star-C4 adsorbed on Ni/Si-terminated NiSi(111), star-C4: three bare carbon atoms around a fourth by r²SCAN+rVV10//rev-vdW-DF2 (remark: the same calculation in rev-vdW-DF2 missed its lab check; the surface itself rearranges) → formation energy ΔE_f with respect to gaseous CH4 and H2 8.66 eV
F_O defect in a-In-Ga-Zn-O with a cation ratio of In:Ga:Zn = 2:1:2, on the site of the oxygen atom that had bonds of 1.80, 1.96 and 2.10 Å to Ga, Zn and In, E_F at the bottom of the conduction band, with respect to ½F2 and ½O2 by HISS (remark: a learned potential made the glass; not checked against measurements; one site in one model) → formation energy at charge +1 -0.07 eV, formation energy at charge -1 0.99 eV